According to HISS, O_i near the SiO2/4H-SiC(11-20) interface (7.4 Å into 4H-SiC from interface 2, bonded to 1 C + 1 Si at charge 0 and to 4 Si at charge -2) (remark: one site in one model; shallow levels aren't counted) has an equilibrium charge state for EF = E_VBM of 4H-SiC of 0.00 e and a stable defect charge in the n-type limit (EF = E_CBM) of 4H-SiC of -2 e.